First-principles data

Crystal, Space group, Functional, Result
AuRh15Mn16Si16, Cm, r²SCAN, maximum magnetic moment on an individual atom 3.81 Bohr magnetons; saturation magnetic polarisation Js 1.06 T; magnitude of the spin polarization at the Fermi level 24 %; E(lowest non-FM order) − E(FM) 20 meV per magnetic atom
NbLuBa2O6, Fm-3m, r²SCAN, lowest antisite pair formation energy 1.36 eV